DFT results

Crystal, Space group, Functional, Crystal density [g/cm³], Decomposition energy ΔEd (compound minus competing phases) [meV atom⁻¹]
Tl2HgSnTe4, I-42m, r²SCAN, 7.58, -5